Simulation summary

Compound, Symmetry, Functional, Refractive index at 589 nm (E ⊥ c), Refractive index for 589 nm light polarised parallel to the c-axis
ScBaO2F, P4/mmm, r2SCAN shifted to the HSE06 gap, 1.95, 1.85